DFT results

When NpNi2Si2 in I4/mmm (+2.25% biaxial strain in the (110) plane) is calculated with WC, the largest atomic spin magnetic moment is 3.309 μ_B.

When FeBaSbO₆ in P312 (FM state) is calculated with SCAN, the largest atomic spin magnetic moment is 2.434 μ_B.

We ran HSE on nickel metavanadate in Cmmm (at the lattice parameters of NiTa₂O₆) and found that its largest atomic spin magnetic moment is 1.740 μ_B.

When vanadium monoselenide in Cmcm is calculated with HSE, the largest atomic spin magnetic moment is 2.507 μ_B.

We ran HSE on CuAg₂FeO₄ in P2/m (remark: doubtful) and found that its largest atomic spin magnetic moment is 1.997 μ_B.

When copper pyrophosphate in P2₁/c is calculated with HSE, the largest atomic spin magnetic moment is 0.798 μ_B.

We ran GGA-PBEsol on americium dioxide in Fm3̄m (+2.25% (001) biaxial strain) and found that its largest atomic spin magnetic moment is 4.792 μ_B, its energy relative to the unstrained structure is 15.28 meV/atom and its direction-averaged in-plane stress σip (positive for tension) is 8.327 GPa.

We ran HSEsol on VMoS₂Se₂ in P6̄m2 and found that its largest atomic spin magnetic moment is 1.163 μ_B.

We ran GGA-PBEsol on potassium tetrafluoromanganate(II) in Fmmm (at the lattice parameters of Rb₂MnF₄) and found that its largest atomic spin magnetic moment is 4.392 μ_B. As measured, unstrained K2MnF4 (phase not stated) has an ordered moment of 4.54 μB (for Mn, 4.2 K, neutron diffraction).

We ran GGA-PBEsol on MnTiO₄ in P2₁/c and found that its largest atomic spin magnetic moment is 2.544 μ_B.

When MnYCsCl₆ in P3̄1m is calculated with GGA-PBEsol, the largest atomic spin magnetic moment is 4.321 μ_B and the relative energy vs. P312 ordering is 69.44 meV/atom.

We ran r²SCAN+rVV10 on Cr₂Se₂ClI in Pmm2 (+1% (001) biaxial strain) and found that its largest atomic spin magnetic moment is 3.164 μ_B, its energy relative to the unstrained structure is 1.829 meV/atom and its direction-averaged in-plane stress σip (positive for tension) is 1.218 GPa.